Computed values

Calculations on Mg3ZnSeTe3 in Cm (+1.5% biaxial strain in the (100) plane) with DSH yield a theoretical band gap of 3.0 eV. With HSE06, we obtain for tetragonal NbCoSi in P4/nmm, tetragonal a theoretical band gap of 0.0 eV. With DD-PBE0, we obtain for monoclinic AlBN2 in Pm, monoclinic (+3.6% biaxial strain in the (100) plane) a theoretical band gap of 3.2 eV. Calculations on rhombohedral CsNaLiP in R3m, rhombohedral (on the lattice of CsNaLiAs) with B3PW91 yield a theoretical band gap of 1.1 eV. With PBE0, we obtain for trigonal Cs2PuCl6 in P-3m1, trigonal a theoretical band gap of 3.8 eV. With r2SCAN, we obtain for tetragonal MgHg3S4 in I-42m, tetragonal a theoretical band gap of 0.8 eV. With ωB97X, we obtain for rhombohedral CsPbBr3 in R-3c, rhombohedral (-3% biaxial strain in the (0001) plane) a theoretical band gap of 6.5 eV. With HSE06, we obtain for MAX-phase V2GaC (-1.5% biaxial strain in the (0001) plane) a theoretical band gap of 0.0 eV. With mBEEF, we obtain for rhombohedral HfSeH2 in R3m, rhombohedral a theoretical band gap of 0.8 eV. Calculations on tetragonal ScTi2InC in P4/mmm, tetragonal with WC yield a theoretical band gap of 0.0 eV. Calculations on orthorhombic Bi2OSe2 in Cmc21, orthorhombic with LDA yield a theoretical band gap of 0.9 eV. Calculations on rhombohedral Mg2Pb3S3Se2 in R-3m, rhombohedral with LDA yield a theoretical band gap of 0.5 eV. Calculations on trigonal Mg2CdZnTe4 in P3m1, trigonal with B1WC yield a theoretical band gap of 2.0 eV. With HSE06, we obtain for δ-WN in P-6m2, hexagonal (+0.75% shear strain between [0001] and [1-100]) a theoretical band gap of 0.0 eV. Calculations on KAlPH in P63mc (on the lattice of RbAlPH) with r2SCAN yield a theoretical band gap of 2.7 eV. Calculations on orthorhombic MgHfAg4 in Cmmm, orthorhombic (at 1.5 GPa) with HSE03 yield a theoretical band gap of 0.0 eV.